NiTiSi4 (F222) | PET-OMat-S (machine-learned potential) | lowest optical phonon frequency at Γ (imaginary shown as negative): 70.67 cm⁻¹
Cu10ScSr (P6/mmm) | SevenNet-0 (machine-learned potential) | lowest optical phonon frequency at Γ (imaginary shown as negative): 50.84 cm⁻¹
MgZnGe2O6 (Pmc21) | SevenNet-l3i5+D3(BJ) (machine-learned potential) | lowest optical phonon frequency at Γ (imaginary shown as negative): 51.86 cm⁻¹
chalcopyrite copper gallium diselenide (I-42d), -1% uniaxial strain along [110] | PBEsol | lowest optical phonon frequency at Γ (imaginary shown as negative): 63.14 cm⁻¹
CrB4 (chromium tetraboride) (Immm) | PET-OMat-S (machine-learned potential) | lowest optical phonon frequency at Γ (imaginary shown as negative): 426.3 cm⁻¹
CdAs2O6 (cadmium metaarsenate) (P-31m), +0.75% biaxial strain in the (0001) plane | PBEsol | lowest optical phonon frequency at Γ (imaginary shown as negative): 131.1 cm⁻¹ | direction-averaged optical dielectric constant: 4.245 | directionally averaged long-wavelength refractive index: 2.060 | optical anisotropy Δn (n_e − n_o): -0.172
D022 tantalum trialuminide (I4/mmm) | PBE | lowest optical phonon frequency at Γ (imaginary shown as negative): 156.8 cm⁻¹
ZrSiGe2S8 (Immm) | MACE-MPA-0 (machine-learned potential) | lowest optical phonon frequency at Γ (imaginary shown as negative): -217.7 cm⁻¹
GaSe (gallium selenide), two-dimensional crystal, +1.5% biaxial strain in its plane | PBEsol+D3 | lowest optical phonon frequency at Γ (imaginary shown as negative): 54.61 cm⁻¹
ordered Ba0.5Ca0.5Al4 (C2/m) | PET-OMAD-S (machine-learned potential) (remark: doubtful) | lowest optical phonon frequency at Γ (imaginary shown as negative): 57.74 cm⁻¹
CuAu-ordered GaP0.5As0.5 (P-4m2), -2% biaxial strain in the (001) plane | PBE | lowest optical phonon frequency at Γ (imaginary shown as negative): 83.06 cm⁻¹
Ga2AlPAs2 (P3m1), +1.5% biaxial strain in the (11-20) plane | PBEsol | lowest optical phonon frequency at Γ (imaginary shown as negative): 56.41 cm⁻¹
Cs2K3CuO2Te (P-4m2) | MACE-MPA-0 (machine-learned potential) | lowest optical phonon frequency at Γ (imaginary shown as negative): 33.83 cm⁻¹
In3AsSb2 (I-4m2), +2.25% biaxial strain in the (001) plane | PBEsol | lowest optical phonon frequency at Γ (imaginary shown as negative): 36.47 cm⁻¹
tetragonal hafnium oxide, +1% uniaxial strain along [001] | PET-OMAD-S (machine-learned potential) | lowest optical phonon frequency at Γ (imaginary shown as negative): 76.63 cm⁻¹
L12 Ni3Pt, at 6 GPa | MEAM (force field) | lowest optical phonon frequency at Γ (imaginary shown as negative): 168.6 cm⁻¹